Computed values

- amorphous oxide with a metal composition of In:Ga:Zn = 1:2:1, Ga atom (with a share of the trapped electrons; neighbours O at 1.91, 1.91 and 1.95 Å; nearest metal Ga at 2.48 Å; 1.52 Å from the defect) at an O vacancy (charge 0; the missing O was bonded to 1 In and 2 Ga; nearest metals Ga at 1.5 Å, Ga at 1.8 Å, In at 2.9 Å, In at 2.9 Å and Zn at 3.2 Å): HSE06 ΔSCF on r²SCAN geometries (remark: not checked against measurements; a learned potential made the glass) Ga 2p chemical shift in binding energy, referenced to the average of all Ga sites in the defect-free film -0.54 eV
- W diffusion along the coincidence interface of Cu(111) with β-Si$_3$N$_4$(0001), matched at 9:1 surface cells, rotated by 0°, Si3N4 strained by -0.3% and -0.3%: RPBE (remark: the same calculation in r2SCAN missed its lab check; an idealized interface; may depend on the cell's width) W interstitial(cy) migration barrier along [$\bar{1}$01] 1.50 eV, W interstitial(cy) migration barrier along [1$\bar{2}$1] 1.50 eV
- the product complex of the gas-phase protolysis Mo(N(CH3)2)4 + (CH3)2NNH2 → Mo(CH3N(CH3)NH)(N(CH3)2)3 + HN(CH3)2, singlet: ωB97M-V//ωB97X-D3(BJ) (remark: not checked against measurements) H − H(separated reactants) at 298 K -52.8 kJ/mol
- amorphous In-Zn oxide (In:Zn = 1:5), O atom (neighbours Zn at 2.08 Å (which has 4 O), In at 2.08 Å (5 O), In at 2.15 Å (4 O), In at 2.25 Å (5 O); 3.57 Å from the defect) at an O vacancy holding one H (charge 0; as H on metal; the missing O was bonded to 1 In and 3 Zn; nearest metals Zn at 1.9 Å, Zn at 2.2 Å, Zn at 2.2 Å, In at 2.7 Å and Zn at 3.1 Å): LAK on r²SCAN geometries (remark: not checked against measurements; a learned potential made the glass; it may ionize in a larger cell; this form is never the stable one in HSE06) oxygen-17 isotropic hyperfine coupling (HFC) -60.2 MHz, principal ¹⁷O hyperfine coupling constant of smallest magnitude -48.8 MHz, ¹⁷O hyperfine principal value (intermediate in magnitude) -48.9 MHz, ¹⁷O HFC tensor principal value of greatest magnitude -82.8 MHz